Computed values

formula	space group	method	remark	alloy formation enthalpy from the Cc parent compounds Al₂Te₃ and Al₂S₃ [meV per atom]
Al₂Te₂S	P1, no. 1	r2SCAN+D3(BJ)	doubtful: it includes the strain energy of another functional's geometry	45.90